Relaxed structures from a DFT study of an O vacancy in amorphous Ga-Zn oxide (Ga:Zn = 2:1)

They can include metastable forms and reference structures, such as a clean host or a free molecule. Learned potentials proposed many of the starting structures, and made any amorphous part.

A periodic cell (Ga48O95Zn24, charge +2), relaxed in r2SCAN:
167
Lattice="12.7984 0 0 0 12.7984 0 0 0 12.7984" pbc="T T T"
O 1.472 5.325 0.147
O 7.618 9.261 0.132
O 0.354 0.45 0.213
Ga 12.482 4.867 0.194
O 6.58 4.199 0.377
O 10.325 1.513 0.454
Ga 3.417 1.438 0.826
O 8.953 6.646 0.835
O 5.16 11.116 0.814
O 5.294 1.511 0.919
Zn 12.582 7.897 0.895
Ga 9.673 12.624 0.851
O 9.602 4.133 1.019
Ga 4.545 7.507 1.039
Zn 7.192 5.926 1.247
O 7.844 12.69 1.243
O 12.278 3.135 1.288
Zn 3.001 4.557 1.286
Zn 9.044 8.579 1.391
Ga 6.415 9.937 1.38
O 10.98 8.951 1.522
O 2.378 2.752 1.596
O 12.005 6.039 1.641
O 2.761 12.77 1.708
Ga 10.538 2.795 1.794
Ga 5.979 3.044 1.759
O 3.858 6.152 2.04
Zn 0.898 12.548 2.017
O 7.679 2.561 2.13
Zn 10.138 5.742 2.155
O 5.58 8.496 2.255
O 10.742 12.101 2.259
O 1.104 7.858 2.372
Ga 11.506 10.443 2.437
Zn 3.983 11.534 2.379
Ga 0.83 2.785 2.566
O 0.529 10.714 2.565
O 7.543 10.471 2.744
O 4.695 3.728 2.865
Ga 7.183 12.255 2.93
O 6.712 5.612 3.05
Ga 0.491 6.288 3.187
O 0.282 1.151 3.317
O 8.742 8.031 3.277
Ga 1.606 9.361 3.278
O 3.389 9.883 3.254
O 0.629 4.396 3.406
O 5.432 12.364 3.424
O 10.261 2.206 3.476
Ga 4.914 5.713 3.528
Ga 8.435 2.216 3.731
Zn 11.194 0.515 3.766
Zn 10.531 8.113 3.764
O 9.709 5.24 3.978
Ga 4.79 8.952 3.977
O 8.136 0.437 4.11
O 11.014 9.92 4.16
O 11.915 6.975 4.294
Zn 7.62 9.13 4.261
Ga 7.907 5.321 4.408
Ga 4.122 3.202 4.58
O 4.593 7.275 4.632
O 2.355 2.876 4.713
O 1.661 6.196 4.749
Zn 1.575 0.98 4.856
O 7.765 3.468 4.934
O 2.956 12.46 4.903
Ga 4.721 0.081 5.015
O 1.486 9.216 5.142
O 6.023 9.759 5.111
O 5.248 1.885 5.213
O 4.643 4.855 5.229
Ga 11.005 5.707 5.245
Ga 1.209 4.408 5.253
O 10.687 12.423 5.508
Ga 11.71 10.74 5.571
O 7.491 6.522 5.659
O 0.327 11.883 5.691
Zn 8.713 12.421 5.749
O 12.135 4.447 5.861
Zn 2.098 11.018 5.858
Ga 1.582 7.577 5.969
Ga 6.821 2.508 6.186
Ga 4.452 6.393 6.29
O 0.569 1.715 6.376
O 10.262 6.891 6.549
O 8.094 10.792 6.611
Ga 12.02 0.462 6.658
O 7.947 1.154 6.737
O 5.259 12.343 6.674
Ga 6.111 10.703 6.824
O 1.839 4.293 7.038
Ga 8.478 6.607 7.138
O 2.957 7.037 7.114
O 11.801 9.746 7.146
O 10.783 1.743 7.324
Zn 11.631 3.417 7.337
O 0.377 7.155 7.333
Ga 11.551 7.903 7.494
Ga 1.734 2.556 7.571
O 5.939 3.055 7.639
O 5.581 6.432 7.747
O 4.91 9.398 7.691
Zn 4.976 1.309 7.757
O 2.07 10.587 7.766
Ga 9.166 1.39 8.088
O 3.135 1.649 8.207
Zn 1.739 5.896 8.187
O 7.913 8.095 8.165
O 8.283 5.213 8.297
Ga 0.28 10.655 8.335
O 12.288 12.35 8.272
Ga 6.021 8.072 8.442
Ga 8.429 11.04 8.439
Zn 6.29 4.771 8.494
O 6.628 11.103 8.693
Ga 3.492 10.044 8.797
O 0.395 2.567 8.934
O 9.343 12.543 8.897
O 11.054 4.369 8.996
O 10.857 7.723 9.192
O 8.538 2.556 9.3
Ga 0.021 0.821 9.502
Ga 9.263 4.22 9.488
Ga 9.156 8.284 9.571
O 5.395 0.979 9.687
O 1.24 5.168 9.942
O 12.795 9.879 9.919
O 8.973 10.056 9.912
Zn 3.309 1.024 10.011
Ga 12.563 4.025 9.975
O 2.717 8.785 9.96
Ga 5.752 12.001 9.997
O 1.511 0.021 10.115
Zn 6.735 2.377 10.154
O 5.733 8.251 10.242
O 4.148 11.122 10.195
O 6.134 4.223 10.318
Zn 10.22 12.431 10.576
O 11.499 1.023 10.728
Zn 12.04 7.555 10.674
O 3.865 6.065 10.783
Ga 4.024 7.851 10.857
O 8.693 7.306 11.01
Ga 1.32 9.496 11.097
O 8.942 4.472 11.301
Ga 2.425 5.085 11.399
O 6.743 11.978 11.528
O 12.457 3.436 11.678
Zn 6.973 7.837 11.68
Zn 8.2 10.666 11.658
Ga 5.296 4.916 11.754
O 11.428 5.989 11.762
O 3.189 0.833 11.917
O 7.578 1.877 11.915
O 0.499 8.108 11.944
Ga 1.664 12.551 11.928
Ga 9.622 6.036 11.995
Zn 3.969 10.607 12.193
O 2.014 10.778 12.209
O 9.812 11.572 12.19
O 3.758 4.02 12.292
Ga 12.008 1.756 12.385
O 3.889 8.594 12.541
Ga 8.264 3.369 12.708
O 5.844 6.611 12.73
Ga 6.64 0.547 12.782

A periodic cell (Ga48O95Zn24, charge +2), relaxed in HSE06:
167
Lattice="12.7984 0 0 0 12.7984 0 0 0 12.7984" pbc="T T T"
O 1.462 5.317 0.129
O 7.612 9.26 0.139
O 0.371 0.455 0.203
Ga 12.477 4.862 0.19
O 10.345 1.491 0.445
O 6.571 4.198 0.382
Ga 3.419 1.433 0.837
O 8.947 6.632 0.837
O 5.152 11.091 0.821
Ga 9.679 12.613 0.847
O 5.296 1.512 0.916
Zn 12.585 7.899 0.903
O 9.59 4.115 1.01
Ga 4.547 7.498 1.041
O 7.851 12.697 1.243
O 12.272 3.143 1.286
Zn 2.988 4.558 1.272
Zn 7.182 5.919 1.257
Zn 9.049 8.566 1.391
Ga 6.411 9.927 1.385
O 10.982 8.959 1.522
O 2.386 2.75 1.609
O 12.006 6.031 1.637
O 2.77 12.767 1.712
Ga 10.533 2.779 1.77
Ga 5.976 3.04 1.762
O 3.866 6.142 2.037
Zn 0.907 12.544 2.007
O 7.667 2.556 2.136
Zn 10.14 5.721 2.149
O 5.573 8.49 2.256
O 10.748 12.093 2.251
O 1.101 7.854 2.382
Ga 11.514 10.442 2.436
Zn 3.991 11.531 2.385
Ga 0.824 2.788 2.552
O 0.534 10.707 2.558
O 7.523 10.485 2.744
O 4.707 3.722 2.879
Ga 7.176 12.267 2.925
O 6.709 5.611 3.062
Ga 0.479 6.287 3.189
O 0.29 1.155 3.307
O 8.743 8.052 3.28
Ga 1.609 9.358 3.278
O 3.389 9.877 3.261
O 10.254 2.196 3.45
O 0.651 4.397 3.396
O 5.432 12.384 3.425
Ga 4.913 5.707 3.53
Ga 8.435 2.209 3.724
Zn 11.198 0.516 3.755
Zn 10.527 8.136 3.778
O 9.699 5.242 3.977
Ga 4.786 8.944 3.978
O 8.131 0.435 4.11
O 11.032 9.932 4.161
O 11.892 6.964 4.278
Zn 7.615 9.153 4.255
Ga 7.903 5.304 4.414
Ga 4.125 3.205 4.588
O 4.593 7.27 4.63
O 2.362 2.885 4.737
Zn 1.58 0.994 4.85
O 1.634 6.199 4.755
O 7.771 3.453 4.932
O 2.959 12.472 4.917
Ga 4.721 0.089 5.016
O 1.497 9.212 5.139
O 6.01 9.754 5.115
O 5.245 1.89 5.23
Ga 1.2 4.409 5.248
O 4.63 4.86 5.229
Ga 10.995 5.704 5.239
O 10.699 12.427 5.505
Ga 11.715 10.746 5.577
O 7.503 6.491 5.673
O 0.329 11.879 5.699
Zn 8.722 12.423 5.749
O 12.118 4.436 5.842
Zn 2.099 11.021 5.861
Ga 1.58 7.579 5.97
Ga 6.834 2.495 6.186
Ga 4.45 6.394 6.288
O 0.575 1.706 6.382
O 10.269 6.884 6.555
O 8.083 10.799 6.619
Ga 12.026 0.46 6.661
O 7.969 1.155 6.739
O 5.264 12.348 6.666
Ga 6.107 10.711 6.826
O 1.805 4.297 7.037
Ga 8.487 6.6 7.145
O 2.954 7.033 7.103
O 11.809 9.744 7.142
O 10.789 1.737 7.325
Zn 11.628 3.416 7.331
O 0.377 7.169 7.335
Ga 11.55 7.906 7.496
Ga 1.731 2.564 7.565
O 5.964 3.047 7.64
O 5.577 6.434 7.742
O 4.926 9.405 7.709
Zn 4.969 1.317 7.76
O 2.081 10.586 7.773
Ga 9.179 1.384 8.095
O 3.142 1.7 8.219
Zn 1.729 5.895 8.18
O 7.913 8.081 8.171
O 8.293 5.214 8.308
Ga 0.29 10.654 8.326
O 12.305 12.348 8.267
Ga 6.023 8.065 8.443
Ga 8.413 11.054 8.443
Zn 6.295 4.771 8.492
O 6.619 11.141 8.691
Ga 3.498 10.043 8.807
O 0.396 2.561 8.93
O 9.357 12.535 8.893
O 11.058 4.357 8.999
O 10.854 7.747 9.192
O 8.55 2.552 9.3
Ga 0.038 0.816 9.493
Ga 9.27 4.214 9.488
Ga 9.151 8.292 9.572
O 5.386 0.981 9.692
O 1.238 5.152 9.939
O 0.005 9.907 9.917
O 8.943 10.058 9.907
Zn 3.314 1.076 10.024
Ga 12.568 4.008 9.974
O 2.719 8.79 9.969
Ga 5.743 12.009 10.009
O 1.534 0.047 10.112
Zn 6.735 2.383 10.146
O 5.73 8.235 10.24
O 4.163 11.101 10.206
O 6.127 4.227 10.32
Zn 10.251 12.397 10.566
O 11.522 0.994 10.723
Zn 12.026 7.544 10.684
O 3.857 6.069 10.784
Ga 4.023 7.849 10.858
O 8.702 7.323 11.018
Ga 1.313 9.502 11.095
O 8.935 4.484 11.294
Ga 2.421 5.085 11.389
O 6.733 11.992 11.539
O 12.441 3.428 11.675
Ga 5.287 4.92 11.75
Zn 6.971 7.835 11.683
Zn 8.187 10.673 11.666
O 11.416 5.985 11.77
O 3.182 0.857 11.926
O 7.576 1.891 11.914
O 0.478 8.127 11.942
Ga 1.678 12.559 11.917
Ga 9.614 6.041 11.995
Zn 3.963 10.588 12.199
O 2.011 10.786 12.196
O 9.805 11.566 12.186
O 3.75 4.029 12.28
Ga 12.013 1.741 12.37
O 3.888 8.576 12.544
Ga 8.248 3.388 12.693
O 5.842 6.605 12.729
Ga 6.653 0.563 12.785
